compound; space group; case; theory; remark; result
NiSi(010) surface step SiCl3N(CH3)2(ad) → SiCl2N(CH3)2(ad) + Cl(ad) (Ni/Si-terminated, cell edges b < a < c); -; -; r²SCAN+rVV10//rev-vdW-DF2; the same calculation in rev-vdW-DF2 missed its lab check; "forward activation barrier from the adsorbed reactant 0.07 eV; ETS relative to the gas-phase reactant -0.70 eV"
bixbyite indium(III) oxide; -; F atom occupying an O lattice site next to a C atom occupying an O lattice site, charge 0, spin 1/2, about C1 symmetry, nucleus: In with 5 O at 2.15 to 2.33 Å and 1 C at 2.21 Å, 2.21 Å from the atom with the most spin; HSE06 hybrid DFT; "this charge is never the stable one; the isotropic part lacks core polarization"; "¹¹⁵In hyperfine A-tensor eigenvalue with the smallest absolute value -0.02 MHz; principal ¹¹⁵In hyperfine coupling constant of intermediate magnitude -0.85 MHz; principal ¹¹⁵In hyperfine coupling constant of largest magnitude 46.4 MHz"
tetragonal hafnium orthosilicate; I41/amd, tetragonal; Cu atom occupying a Hf lattice site, charge -3, atom: O with 1 Si at 1.60 Å, 1 Hf at 2.11 Å and 1 Cu at 2.18 Å, 2.2 Å from the defect; HSE06 ΔSCF on r²SCAN geometries; such values missed their lab check; O 1s core-level shift (CLS) referenced to the ideal bulk crystal -1.85 eV
one Mn atom on free-standing pristine monolayer 1H-WSe2, at 2% biaxial tension; -; -; r²SCAN+rVV10; this method missed its lab check; "−ΔE_ads at the most stable site, relative to the free atom 0.72 eV; relative energy of the permeation transition state (reference: isolated atom) 0.37 eV; ΔE at the most stable site vs. bulk Mn 2.73 eV; energy of the penetration transition state referenced to bulk Mn 3.83 eV"
HZO; Pc, monoclinic; O vacancy next to a Ga atom occupying a Hf lattice site, polar orthorhombic phase, Hf and Zr in alternate (001) planes, charge 0, spin 1/2, on the O site with 2 Hf and 1 Zr at a mean 2.11 Å, about C1 symmetry, nucleus: O with 2 Zr at 2.09 to 2.21 Å, 1 Hf at 2.19 Å and 1 Ga at 2.27 Å, 2.27 Å from the atom with the most spin; HSE06 hybrid DFT; this charge is never the stable one; Np↑ − Np↓ in the atom's PAW sphere 0.010 electrons
p(2×2) asymmetric-dimer phase of clean Si0.5Ge0.5(100); -; "C atom (in C8H13Pt; bonded to 3 H and Pt; C-Pt 2.01 Å) of reacted Pt(MeCp)Me3 (split into C8H13Pt (on Ge and Si) and CH3 (on Si)), adsorbate coverage of 0.82 per nm²"; r²SCAN on r²SCAN+rVV10 geometries; "one random arrangement of the alloy; other products may be lower"; ground-state Bader charge of C -0.14 e
bare (100) face of diamond, reconstructed 2×1 with symmetric dimers; -; "surface C atom (bonded to 3 C, and to O of the adsorbate; 0.1 Å above the adsorbate-free surface's top heavy atom) beside intact adsorbed MoO2Cl2, adsorbate coverage of 0.99 per nm²"; r²SCAN ΔSCF on r²SCAN+rVV10 geometries; "its lab check passed, but had no case like this; partly dissociated, with a bond stretched by over 18%"; "EB(C 1s) (adsorbate-free surface E_vac = 0, calibrated to one experimental line) 292.13 eV; C 1s core-level shift with respect to the substrate line 1.17 eV; initial-state component of the C 1s binding energy shift with respect to the substrate line 1.23 eV; final-state contribution to the C 1s core-level shift relative to the substrate peak -0.06 eV"
cubic silicon; Fd-3m, cubic; sodium interstitial at the 90° Shockley partial, Burgers vector 1/6⟨112⟩, line along ⟨110⟩, glide plane (111), core structure: glide set, with the double-period reconstruction, one defect per 15.4 Å of line; HSE06 on r²SCAN geometries; the same calculation in r2SCAN missed its lab check; Eb to the dislocation (q = +1, Eb > 0 attractive) 1.31 eV
hydroxylated wurtzite ZnO(10-10) (OH_t 3.0 nm⁻², OH_br 3.0 nm⁻², H2O 3.0 nm⁻²); -; "Ga atom (in C2H6Ga; bonded to 2 C, and to 2 O of the surface) of the adsorbed product of the step O-H* + GaMe3 → O-GaMe2* + CH4, adsorbate coverage of 0.75 per nm²"; r²SCAN on r²SCAN+rVV10 geometries; the product may have lower forms; "ground-state Bader charge of Ga 1.49 e; q_Bader(Ga) with the core hole (hole charge included) 1.82 e; core-hole-induced increase in the adsorbate's Bader electron count (overestimates CT) 0.24"
amorphous InGaZnO4 loaded with 6.0 nm⁻² HF, starting from the bare surface; -; recoil ejection of F from the surface, outward normal kick of 6.129 eV, F site with 1 F-Zn and 1 F-In bonds to the surface, 0.38 Å down from the uppermost atom, 1.16 nm² surface cell at 0 K, one trajectory; r²SCAN molecular dynamics; "the fragment may still share charge with the slab where its flight was stopped; a learned potential made the glass"; "sphere-integrated magnetic moment on the F after 6.98 fs 0.00 Bohr magnetons; sphere-integrated magnetic moment on the F after 14.68 fs 0.00 Bohr magnetons; sphere-integrated magnetic moment on the F after 21.92 fs 0.00 Bohr magnetons; sphere-integrated magnetic moment on the F after 30.92 fs 0.00 Bohr magnetons; sphere-integrated magnetic moment on the F after 41.42 fs 0.23 Bohr magnetons; sphere-integrated magnetic moment on the F after 53.42 fs 0.33 Bohr magnetons"
α-cristobalite SiO2(101) at a hydroxyl coverage of 4.9 nm⁻² (one OH per silanol Si); -; "reaction O-SiH2Me* + H2O → O-SiHMe(OH)* + H2 (co-reactant's ligand exchange; following O-H* + SiH3Me → O-SiH2Me* + H2; the grafted Si is bonded to one O of the surface), periodic cell with a 1.63 nm² cross section"; r²SCAN+rVV10; -; lower bound for the imaginary frequency ν‡ at the saddle point 766 cm-1
amorphous LaAlO3 network; -; reaction La-O + HBr → La-Br + H-O of one molecule with one La-O bond, a 2.32-Å bond chosen so that the product is low in energy, with 6 O on the attacked La and 4 La on the leaving O at 108°, 112° and 126° to the bond; r²SCAN on r²SCAN+rVV10 geometries; "the same calculation in r2SCAN+rVV10 missed its lab check on reaction energies; a learned potential made the glass; other bonds change too; the search is unsure in glasses with a metal; the molecule falls apart with no barrier; the attacked bond doesn't fully break"; E(product) − E(empty glass) − E(free molecule) -0.87 eV
bcc Mo (perfect crystal); -; uniaxial tension normal to (431) at 0 K, lateral lattice fixed, no shear, minimal cell (slip suppressed); GGA-PBEsol; not checked against measurements; σ_ideal (peak normal tensile stress) 45.8 GPa
AlH(CH3)2 adsorbed on Al-terminated RuAl(100) with 2.5 EtCp groups per nm² adsorbed beforehand; -; simulation cell of 1.61 nm² in the surface plane; rev-vdW-DF2; "the search may have missed a lower arrangement of the layer; a rough estimate, and no saddle"; E_pen through the adlayer (relative to the gas phase) 0.34 eV
nickel at the coherent interface between Rh(111) and Ru(0001); -; lowest-energy site, 1 solute per 0.75 nm², 1:1 coincidence of surface cells, 0° rotation, Ru strained -0.6% and -0.6%; r2SCAN meta-GGA; an idealized interface, with no sites tried inside the Ru; "shortest Ni-Rh distance from the solute 2.67 Å; Bader charge on the Ni solute atom 0.24 e; Hirshfeld-partitioned magnetic moment of solute Ni 0.78 Bohr magnetons; atomic volume of the Ni solute (Voronoi) 13.5 Å^3"
vacuum-separated ZrO2 (100) slab containing 8 cation planes and constructed from the tetragonal structure (space group P42/nmc); -; Miller indices refer to a 3.6 × 3.6 × 5.2 Å cell, 2×1 supercell, clean surfaces; r²SCAN+rVV10; "this method missed its lab check; it may have no barrier to the lower form; only metastable"; "deviation of the cation interplanar spacing d_1,2 from its bulk value (planes indexed from the higher-vacuum-level surface) -10.3 %; deviation of the cation interplanar spacing d_2,3 from its bulk value (planes indexed from the higher-vacuum-level surface) 8.3 %; deviation of the cation interplanar spacing d_3,4 from its bulk value (planes indexed from the higher-vacuum-level surface) -2.0 %; deviation of the cation interplanar spacing d_4,5 from its bulk value (planes indexed from the higher-vacuum-level surface) 2.8 %; deviation of the cation interplanar spacing d_5,6 from its bulk value (planes indexed from the higher-vacuum-level surface) -2.9 %; deviation of the cation interplanar spacing d_6,7 from its bulk value (planes indexed from the higher-vacuum-level surface) 9.5 %"
wurtzite gallium(III) nitride; P63mc, hexagonal; Ga vacancy next to an Al atom occupying a Ga lattice site, defect charge -3, C1 point symmetry; HSE06 at r²SCAN's lattice; -; d_min(Al–N) at the defect 1.795 Å
amorphous HfO2 with 6.7 F per nm²; -; "C atom (bonded to 3 H and C; one of 2 alike) of intact adsorbed ZnEt2, coverage 0.84 per nm²"; HSE06 ΔSCF on r²SCAN+rVV10 geometries; "not checked against measurements; one small patch, and a learned potential made the glass; the surface is metastable, as it has a lower form; a bond of the surface opens"; core-level C 1s binding-energy shift relative to C bonded to 3 H and C in gaseous ZnEt2 -0.39 eV
gas-phase reaction PtF6 + HBr → PtBrF5 + HF; -; -; ωB97X-D3(BJ); -; "distance between the Pt and F atoms of the reacting bond in the first reactant 1.82 Å; MBO(Pt–F) for the reacting bond in the first reactant 0.93; Pt Hirshfeld charge (first reactant) 1.05 e; R_H–Br (reacting bond in reactant 2) 1.42 Å; Mayer bond order (MBO) of the reactive H–Br bond in the second reactant 0.99"
unsupported (01-11)-oriented slab of 6 cation layers from the P-3m1 hexagonal polymorph of La2O3; -; indexed on a 3.9 × 3.9 × 6.1 Å cell, 2×1 supercell, 1 O per face each replaced by 2 Cl, per 55 Å² cell; r²SCAN+rVV10; not checked against measurements; "average Bader charge per cation in cation layer 1 from each surface, both sides averaged 2.08 e; average Bader charge per cation in cation layer 2 from each surface, both sides averaged 2.08 e; average Bader charge per cation in cation layer 3 from each surface, both sides averaged 2.08 e"
SrO-terminated tetragonal SrTiO3(001), hydroxylated, bearing 3.3 μ2-OH between Sr pairs and 3.3 lattice OH per nm²; -; etch step *Ti + *OH + HF(g) + HF(g) → *Ti-F + HF(g) + H2O(g) (HF turning OH into H2O, with a second HF as the proton's relay, with its F going to Ti), lateral cell area of 1.21 nm²; RPBE//r²SCAN+rVV10; "not checked against measurements; the surface is metastable, as it has a lower form"; energy of the separated products relative to the separated reactants -0.55 eV
amorphous Si3N4 with NH2 and NH surface densities of 4.3 and 4.3 nm⁻²; -; "etch step (*N)SiF3 + HCl(g) → *NH + SiClF3(g) (HCl breaking the last Si-N back bond; once the site has reacted with 2 HF; the site also has a dative bond to *NH2), reacting Si initially bonded to three F (1.61, 1.61, 1.63 Å) and two N (1.73, 2.15 Å), breaking the 1.73 Å bond, cell area 1.16 nm²"; HSE06-D3(BJ)//r²SCAN+rVV10; "not checked against measurements; its edge-sharing tetrahedra may be unusually reactive; one patch of a glass that a learned potential made; one site of one small amorphous model; the surface is metastable, as it has a lower form"; E_rxn (non-interacting products minus non-interacting reactants) 0.14 eV
amorphous mixed oxide of indium, gallium and zinc in the atomic proportions 2:1:1; -; O vacancy holding two H (charge +2); r2SCAN meta-GGA; "not checked against measurements; a learned potential made the glass; with the core hole its sign may differ; some sites include a lasting rearrangement of the glass"; scatter (1σ) of the initial-state O 1s binding-energy shift among 8 sites, each averaged over the non-hydroxyl O within 4 Å of the defect, relative to the same atoms without it 0.06 eV
Rh(CH2CHCH2)(CO)2_ad on the RhAl(110) facet terminated by both Al and Rh and already bearing CH3CH(CH2)CH3 at a surface density of 2.0 nm⁻²; -; simulation cell of 1.01 nm² in the surface plane; RPBE//rev-vdW-DF2; "the same calculation in rev-vdW-DF2 missed its lab check on clean surfaces; the layer rearranges into a higher form than its reference, and a lower one may exist"; "adsorption energy, with more negative values meaning stronger binding -0.85 eV; shift in adsorption energy vs. the clean surface (positive if weaker) 0.62 eV"